Ni9Ga3C [P4/mmm], (001) biaxial strain, ε = -0.75%; GGA-PBE (remark: doubtful: the average over energy may be far from the value at the Fermi level itself, and can even change the other way); density of states within about 0.4 eV of the Fermi level 0.696 states/eV per atom
ordered CrSe0.5Te0.5 [Amm2], (100) biaxial strain, ε = -2.25%; r²SCAN; density of states within about 0.4 eV of the Fermi level 0.565 states/eV per atom; largest spin moment on one atom 3.627 μB